When an O vacancy with added N near the Al2O3/Ga-terminated GaAs(001) interface (0.1 Å into the amorphous Al2O3 from interface 1, the upper cation-terminated (001) face of GaAs against Al2O3) is calculated with DFT-HSE06 (remark: one site in one model; this method missed its lab check), the Fermi level position above the GaAs VBM where the stable charge state changes between 0 and -1 is 0.03 eV.